Computed values

crystal	space group	system	theory	remark	result
ZrNb<sub>2</sub>CN<sub>2</sub>	Immm	(010) slab, 9.0 Å slab	r²SCAN	doubtful: the k-mesh, or the interpolation on it, may be too coarse	D(E) averaged from about 0.2 eV below to about 0.2 eV above E<sub>F</sub> 0.420 states/eV per atom
TiAl (titanium aluminide)	P-6m2	(11-20) slab, 7.1 Å slab	GGA-PBE	-	D(E) averaged from about 0.2 eV below to about 0.2 eV above E<sub>F</sub> 0.897 states/eV per atom
HfTe<sub>2</sub> (hafnium ditelluride)	P-3m1	sheet, 5-layer	PBE+D3(BJ)	-	D(E) averaged from about 0.2 eV below to about 0.2 eV above E<sub>F</sub> 0.288 states/eV per atom
ZrMoIr<sub>2</sub>Si<sub>2</sub>	Pmc2<sub>1</sub>	(010) slab, 7.2 Å slab	GGA-PBEsol	-	D(E) averaged from about 0.2 eV below to about 0.2 eV above E<sub>F</sub> 0.882 states/eV per atom
IrO2	P42/mnm	(100) surface, 11.4 Å film	r²SCAN+D3(BJ)	-	D(E) averaged from about 0.2 eV below to about 0.2 eV above E<sub>F</sub> 0.719 states/eV per atom
Ca (calcium)	-	(110) film, thickness ≈ 14 Å	PBE+D3	-	D(E) averaged from about 0.2 eV below to about 0.2 eV above E<sub>F</sub> 1.322 states/eV per atom
Hf4C3N	R-3m	(11-20) surface, 8.2 Å film	GGA-PBEsol	-	D(E) averaged from about 0.2 eV below to about 0.2 eV above E<sub>F</sub> 0.285 states/eV per atom
NbSiAs	P4/nmm	(100) slab, 8.8 Å slab	GGA-PBE	-	D(E) averaged from about 0.2 eV below to about 0.2 eV above E<sub>F</sub> 0.508 states/eV per atom
face-centered cubic copper	-	-	GGA-PBE	-	D(E) averaged from about 0.2 eV below to about 0.2 eV above E<sub>F</sub> 0.304 states/eV per atom; average band velocity magnitude at E<sub>F</sub> 10.91 10⁵ m/s
MgPt2Al	P21	(001) surface, 10.0 Å film	r²SCAN	doubtful	D(E) averaged from about 0.2 eV below to about 0.2 eV above E<sub>F</sub> 0.384 states/eV per atom
ordered Ga<sub>0.25</sub>Al<sub>0.75</sub>	P2<sub>1</sub>/m	(100) slab, 19.9 Å slab	PBEsol+D3(BJ)	-	D(E) averaged from about 0.2 eV below to about 0.2 eV above E<sub>F</sub> 0.398 states/eV per atom
HfWO<sub>4</sub>	-	(010) film, approximately 10 Å in thickness, {110}-oriented in the parent tetragonal frame, selenium in place of the outermost oxygen	GGA-PBE	-	D(E) averaged from about 0.2 eV below to about 0.2 eV above E<sub>F</sub> 0.649 states/eV per atom
ordered W<sub>0.5</sub>Mo<sub>0.5</sub>Ge<sub>0.5</sub>Si<sub>1.5</sub>	Amm2	-	DFT-LDA	-	D(E) averaged from about 0.2 eV below to about 0.2 eV above E<sub>F</sub> 0.103 states/eV per atom
W<sub>2</sub>CoB<sub>2</sub>	Immm	(100) slab, 6.3 Å slab	GGA-PBEsol	-	D(E) averaged from about 0.2 eV below to about 0.2 eV above E<sub>F</sub> 0.553 states/eV per atom
Pt2GeSi	Pmn21	(100) surface, 7.3 Å film	GGA-PBE	-	D(E) averaged from about 0.2 eV below to about 0.2 eV above E<sub>F</sub> 0.411 states/eV per atom
NbMo<sub>2</sub>	Fmmm	(100) slab, 8.0 Å slab	GGA-PBE	-	D(E) averaged from about 0.2 eV below to about 0.2 eV above E<sub>F</sub> 1.058 states/eV per atom
CoCuAl<sub>2</sub>	P4/mmm	(110) slab, 8.2 Å slab	GGA-PBE	-	D(E) averaged from about 0.2 eV below to about 0.2 eV above E<sub>F</sub> 0.488 states/eV per atom; spin polarization around the Fermi energy -11.75 %; largest on-site spin moment 0.558 Bohr magnetons
β-cobalt	-	(001) slab, 19.0 Å slab	GGA-PBEsol	-	D(E) averaged from about 0.2 eV below to about 0.2 eV above E<sub>F</sub> 1.148 states/eV per atom; spin polarization around the Fermi energy -74.16 %; largest on-site spin moment 1.845 Bohr magnetons
FeCo<sub>2</sub>	P-3m1	(0001) slab, 18.5 Å slab	GGA-PBE	-	D(E) averaged from about 0.2 eV below to about 0.2 eV above E<sub>F</sub> 1.191 states/eV per atom; spin polarization around the Fermi energy -69.66 %; largest on-site spin moment 2.488 Bohr magnetons
hcp hafnium	-	(11-20) slab, 6.4 Å slab	r²SCAN	doubtful	D(E) averaged from about 0.2 eV below to about 0.2 eV above E<sub>F</sub> 0.757 states/eV per atom
InSn	C2/m	-	AM05	-	D(E) averaged from about 0.2 eV below to about 0.2 eV above E<sub>F</sub> 0.455 states/eV per atom; average band velocity magnitude at E<sub>F</sub> 10.22 10⁵ m/s
NiZn	-	(110) film, thickness ≈ 8 Å, Hg substituted for the outermost Zn	GGA-PBE	-	D(E) averaged from about 0.2 eV below to about 0.2 eV above E<sub>F</sub> 0.610 states/eV per atom
MnCoNi<sub>2</sub>	Pmmm	-	DFT-LDA	not the ground state; doubtful	D(E) averaged from about 0.2 eV below to about 0.2 eV above E<sub>F</sub> 1.582 states/eV per atom
CuO (copper(II) oxide)	P4<sub>2</sub>/mmc	(101) slab, 5.0 Å slab	GGA-PBEsol	-	D(E) averaged from about 0.2 eV below to about 0.2 eV above E<sub>F</sub> 0.653 states/eV per atom